- tetragonal PbTa2SiGe4 (space group #111): r2SCAN meta-GGA (remark: doubtful: the cell and its end members may not have kept one structure) energy of mixing from Pb3SiGe4 and Ta3SiGe4 in the P-43m structure 2.935 meV/atom